Computed values

HCOOH* decomposition into HCO* and OH* on the Mo(321) surface carrying 1.8 acac groups per nm², 1.67 nm² cell, acac: acetylacetonate by RPBE//rev-vdW-DF2 (remark: the layer has a lower arrangement that the search missed; any barrier to entering the layer is left out) => energy of the transition state relative to the gas-phase reactant -0.35 eV